Within r²SCAN-D4//ωB97X-D3(BJ), the gas-phase dissociative electron attachment e⁻ + Ru(allyl)(CO) → Ru(allyl)⁻ + CO (remark: not checked against measurements; a ground state's spin is unsure; lacks the spin-orbit correction) is found to have a 0 K thermochemical limit for the reaction of 2.06 eV.

Within GGA-PBEsol, the densely packed, square-faceted A step on the (111) facet of CoSi2 (cobalt disilicide) (fluorite phase, monolayer step from vicinal (113), unreconstructed 5.4 Å terraces topped by an intact Si-Co-Si triple layer, PBEsol-preferred edge termination at the middle of the chemical potential range, its most undercoordinated atom Si with 5 neighbors, 1 extra Si per repeat unit beyond bulk and terraces) (remark: the same calculation in r2SCAN+rVV10 missed its lab check) is found to have a step-edge formation energy per repeat (Δμ at the centre of the window between the elemental limits) of 889 meV, a step energy per unit length at chemical potentials midway between the pure-element limits of 236.5 meV/Å, a step formation energy per period in the Co-rich limit (μ_Co of pure Co) of 1326 meV and a step formation energy per period in the Si-rich limit (μ_Si of pure Si) of 451 meV.

A vacancy of O in monoclinic ZrO2 (P21/c) (charge +1, spin 1/2, on the O site with 3 Zr at a mean 2.09 Å, about C1 symmetry, nucleus: O with 3 Zr at 2.06 to 2.12 Å, 3.63 Å from the atom with the most spin) was studied in HSE06, where its isotropic hyperfine parameter a for ¹⁷O equals -8.08 MHz, its axial component of the ¹⁷O hyperfine tensor, (A∥ − A_iso)/2 equals -2.75 MHz, its CQ(¹⁷O) equals 0.73 MHz, its ηQ equals 0.76, its ∫(ρ↑ − ρ↓) dV over the atom's Voronoi cell equals 0.041 electrons and its spin-up minus spin-down s occupation in the atom's PAW sphere equals 0.001 electrons.

A substitutional Ca impurity at the In site in InP (indium monophosphide) (defects of charge -1, ignoring scattering from mobile carriers) was studied in HSE06 (partly with r²SCAN force constants) + T-matrix and Boltzmann transport (remark: the same calculation in r2SCAN missed its lab check on dopants that give free carriers; the defect's scattering is probably a little low), where its lattice heat conductivity for 1 × 10¹⁷ defects per cubic centimetre at 300 K equals 71.2 W m⁻¹ K⁻¹, its lattice thermal conductivity at 300 K for a defect concentration of 1 × 10¹⁸ cm⁻³ equals 67.3 W m⁻¹ K⁻¹, its lattice heat conductivity for 1 × 10¹⁹ defects per cubic centimeter at 300 K equals 49.1 W m⁻¹ K⁻¹, its lattice thermal conductivity at 300 K for a defect concentration of 1 × 10²⁰ cm⁻³ equals 24.8 W m⁻¹ K⁻¹ and its phonon thermal conductivity at 300 K and a defect density of 1 × 10²¹ cm⁻³ equals 9.61 W m⁻¹ K⁻¹.

titanium impurity at the CSL Σ3 (112)[1-10] symmetric tilt boundary in face-centred cubic aluminum (solute coverage of one atom per 0.78 nm²) was studied in GGA-PBEsol (remark: the same calculation in r2SCAN missed its lab check; may depend on the cell's size), where its energy change on moving the solute from a substitutional site in bulk Al to the most stable segregation site equals -0.12 eV.

the gas-phase reaction NbF4(OMe) → NbF4 + OMe was studied in r²SCAN-D4//PBE0-D3(BJ) (remark: not checked against measurements), where its bond dissociation enthalpy, ΔH_298 equals 379.8 kJ mol⁻¹.

Within r²SCAN-D4//ωB97X-D3(BJ), PCl(SH)⁺ formation from gas-phase PCl2(SH) (e⁻ + PCl2(SH) → PCl(SH)⁺ + Cl + 2e⁻) (remark: not checked against measurements) is found to have a 0 K thermochemical limit for the reaction of 11.19 eV.

HfCl4 adsorbed on a full inhibitor layer of iodoethane (bound by EtI → C2H4* + I* + ½ H2; 2.7 per nm²), less one molecule per cell, on clean tungsten (110) surface (A = 1.48 nm², P = 10 Pa) was studied in transition-state theory on rev-vdW-DF2//r²SCAN+rVV10 (remark: not checked against measurements; the inhibitors move aside, over an unknown barrier; the reference layer relaxed to a lower form; with estimated vibrations), where its log10(θ) at adsorption-desorption equilibrium for the intact molecule, 250 °C, reactions ignored equals 0.0.

The reaction Si-O + HCl → Si-Cl + H-O of one molecule with one Si-O bond in Si36F8O68 model of FSG (SiOF) containing 7 atom % F (at one 1.62 Å bond picked for a low product, with the attacked Si bonded to 1 F and 3 O, and the leaving O to 2 Si at an angle of 135° to the bond) was studied in r²SCAN on r²SCAN+rVV10 geometries (remark: barely checked against measurements; the glass is a bond-switching model; probably about 0.2 eV too low, to judge by coupled cluster on molecules), where its ΔE‡ (relative to the separated gas molecule and glass) equals 1.42 eV and its activation energy relative to the molecule's lowest-energy state next to the bond equals 1.58 eV.

Within r²SCAN, a substitutional S impurity at the O site in bixbyite indium sesquioxide (Ia-3, no. 206) (defect charge of +2) is found to have a Bader charge of one O atom 1.7 Å from the defect center of -1.18 e, a Bader charge of one In atom 2.4 Å from the defect center of 1.79 e, an In Bader charge averaged over 2 atoms located 2.6 Å from the center of the defect of 1.88 e, an O Bader charge averaged over 3 atoms located 3.0 Å from the center of the defect of -1.28 e, an In QTAIM charge (single atom, 3.3 Å from the defect centre, lower-valued of 2 site types there) of 1.87 e and a Bader charge of one In atom 3.3 Å from the defect center (higher value of the 2 types at that distance) of 1.94 e.

Cl substituting for Si at the coincidence interface of Si-terminated CoSi2(111) with Ru(0001) (one solute atom per 0.86 nm², matched at 7:13 surface cells, rotated by 5.2°, Ru strained by 2% and 2%) was studied in RPBE (remark: the same calculation in r2SCAN missed its lab check; an idealized interface, with no sites tried inside the Ru; the conductor would break within itself first), where its Rice-Wang embrittlement energy per solute atom, signed negative for embrittlers and positive for cohesion enhancers, solute ending up on the CoSi2 fracture surface equals -3.05 eV.

Within rev-vdW-DF2, MeCpH adsorbed on Rh(211) (MeCpH: 1-methylcyclopentadiene) (remark: this method missed its lab check on binding energies) is found to have a Gibbs adsorption energy within the harmonic approximation at 200 °C and 10 Pa of -1.48 eV, a Gibbs adsorption energy within the harmonic approximation at 300 °C and 10 Pa of -1.19 eV and a Gibbs adsorption energy within the harmonic approximation at 400 °C and 10 Pa of -0.90 eV.